Calculated properties

r2SCAN+rVV10 run on CsAsS2 (space group #15) finished: electron effective mass along [010] = 0.60 m_0, conduction-band effective mass at 3° from the a axis = 0.64 m_0, electron m* at 3° relative to the a–b plane normal = 6.7 m_0
r2SCAN+rVV10 run on potassium hafnium selenide K2HfSe3 (space group #63) finished: electron effective mass along [001] = 0.23 m_0, a-axis electron effective mass = 1.7 m_0, electron effective mass along [010] = 5.6 m_0
r2SCAN+U run on zinc molybdenum oxide ZnMo2O4 (space group #1) finished: electron effective mass at 28° from the b axis = 0.46 m_0, m_n* at 5° to the bc-plane normal = 0.48 m_0, electron effective mass along a direction 2° from [01−1] = 0.52 m_0
r2SCAN+rVV10 run on thallium indium chloride Tl2InCl3 (space group #63) finished: electron effective mass along [010] = 0.43 m_0, electron effective mass along [001] = 0.57 m_0, a-axis electron effective mass = 0.64 m_0